| crystal | symmetry | method | result |
|---|---|---|---|
| Lu4Al2O9 | P21/c | r2SCAN shifted to the HSE06 gap | n (λ = 589 nm, E at 3° to c) 1.86; n (E ∥ b, λ = 589 nm) 1.87; index of refraction at 589 nm approximately perpendicular to the bc-plane 1.88 |
| Sc₃YS₆ | P2₁/m, no. 11 | r2SCAN shifted to the HSE06 gap | refractive index at 589 nm in a direction 5° from the a axis 2.95; n (E ∥ b, λ = 589 nm) 3.02; refractive index (589 nm, nearly ⊥ ab plane) 3.03 |
| BiLaK₂Te₄ | P2/m, no. 10 | r2SCAN+rVV10 shifted to the HSE06 gap | refractive index (589 nm, nearly ⊥ ab plane) 2.98; refractive index at 589 nm in a direction 5° from the a axis 3.44; n (E ∥ b, λ = 589 nm) 3.63 |
| Ba₃Na₃As₂P | P6̄2m, no. 189 | r2SCAN+rVV10 shifted to the HSE06 gap | RI at 589 nm (polarization ⊥ c) 3.47; index of refraction for c-polarized light (589 nm) 3.26 |
| BiNb₃P₆O₂₄ | R3, no. 146 | r2SCAN shifted to the HSE06 gap | RI at 589 nm (polarization ⊥ c) 1.88; index of refraction for c-polarized light (589 nm) 1.87 |
| AlScCaSiO₆ | C2, no. 5 | r2SCAN shifted to the HSE06 gap | refractive index at 589 nm in a direction 17° from the a axis 1.74; n (E ∥ b, λ = 589 nm) 1.74; n (λ = 589 nm, E at 33° to c) 1.75 |
| Yb(SeO3)F | P21/c | r2SCAN shifted to the HSE06 gap | refractive index (589 nm, nearly ⊥ ab plane) 1.76; n (E ∥ b, λ = 589 nm) 1.82; refractive index at 589 nm in a direction 10° from the a axis 1.89 |
| C18H13ClN2O | P-1 | r2SCAN+rVV10 shifted to the HSE06 gap | refractive index at 589 nm in a direction 34° from the a axis 1.57; refractive index n at 33° from [010] (λ = 589 nm) 2.39; n (λ = 589 nm, E at 13° to c) 3.08 |
| nickel hexathiohypodiphosphate | R3̄, no. 148 | r2SCAN+rVV10 shifted to the HSE06 gap | RI at 589 nm (polarization ⊥ c) 3.05; index of refraction for c-polarized light (589 nm) 2.42 |
| TaLi₄N₃ | Ibca, no. 73 | r2SCAN shifted to the HSE06 gap | refractive index along the a axis at 589 nm 2.24; n (E ∥ b, λ = 589 nm) 2.30; index of refraction for c-polarized light (589 nm) 2.37 |
| Sn₂GaCsF₈ | P1̄, no. 2 | r2SCAN shifted to the HSE06 gap | refractive index at 589 nm in a direction 41° from the a axis 1.61; refractive index n at 48° from [010] (λ = 589 nm) 1.66; refractive index (589 nm, nearly ⊥ ab plane) 1.88 |
| Pr₂SrSe₄ | I4̄2d, no. 122 | r2SCAN+rVV10 shifted to the HSE06 gap | RI at 589 nm (polarization ⊥ c) 3.01; index of refraction for c-polarized light (589 nm) 3.00 |
| MgB₄O₅(OH)₄·7H₂O | P1̄, no. 2 | r2SCAN+rVV10 shifted to the HSE06 gap | refractive index n at 30° from [010] (λ = 589 nm) 1.46; n (λ = 589 nm, E at 27° to c) 1.49; refractive index at 589 nm in a direction 40° from the a axis 1.50 |
| C₃₀H₃₀N₄O₈ | P1̄, no. 2 | r2SCAN+rVV10 shifted to the HSE06 gap | refractive index at 589 nm in a direction 26° from the a axis 1.56; refractive index n at 37° from [010] (λ = 589 nm) 1.95; n (λ = 589 nm, E at 42° to c) 2.14 |
| Sr₆Br₇Cl₅ | Amm2, no. 38 | r2SCAN+rVV10 shifted to the HSE06 gap | refractive index along the a axis at 589 nm 1.70; n (E ∥ b, λ = 589 nm) 1.69; index of refraction for c-polarized light (589 nm) 1.66 |
| FeSc7Cl12 | R-3 | r2SCAN shifted to the HSE06 gap | RI at 589 nm (polarization ⊥ c) 2.86; index of refraction for c-polarized light (589 nm) 2.85 |
| Ca2LuRuO6 | C2/m | r2SCAN shifted to the HSE06 gap | n (λ = 589 nm, E at 24° to c) 2.39; refractive index n at 31° from [010] (λ = 589 nm) 2.44; refractive index at 589 nm in a direction 59° from the a axis 2.45 |
| K₂P | R3̄m, no. 166 | r2SCAN+rVV10 shifted to the HSE06 gap | RI at 589 nm (polarization ⊥ c) 2.16; index of refraction for c-polarized light (589 nm) 3.58 |
| BaPb(BO3)2 | R-3 | r2SCAN shifted to the HSE06 gap | RI at 589 nm (polarization ⊥ c) 1.93; index of refraction for c-polarized light (589 nm) 1.80 |
| (H3O)2ZrF6 | C2/c | r2SCAN+rVV10 shifted to the HSE06 gap | n (λ = 589 nm, E at 23° to c) 1.46; n (E ∥ b, λ = 589 nm) 1.50; refractive index at 589 nm in a direction 42° from the a axis 1.52 |
| K₂Ga₂O₇B₂ | P321, no. 150 | r2SCAN shifted to the HSE06 gap | RI at 589 nm (polarization ⊥ c) 1.60; index of refraction for c-polarized light (589 nm) 1.56 |
| BaSiAs2 | I-42d | r2SCAN+rVV10 shifted to the HSE06 gap | RI at 589 nm (polarization ⊥ c) 3.90; index of refraction for c-polarized light (589 nm) 3.44 |
| CuCdRhF6 | P42nm | r2SCAN shifted to the HSE06 gap | RI at 589 nm (polarization ⊥ c) 2.21; index of refraction for c-polarized light (589 nm) 1.75 |
| ScCuNd₂S₅ | Cmc2₁, no. 36 | r2SCAN shifted to the HSE06 gap | refractive index along the a axis at 589 nm 2.79; n (E ∥ b, λ = 589 nm) 3.06; index of refraction for c-polarized light (589 nm) 2.85 |